First-principles data

We ran GGA-PBEsol on Pb3CdS2Se2 (R-3m) and found that its lowest optical phonon at the zone centre (negative if imaginary) is 41.08 cm⁻¹.

We ran GGA-PBEsol on CoNi4Cu (P4/mmm) and found that its lowest optical phonon at the zone centre (negative if imaginary) is 114.6 cm⁻¹.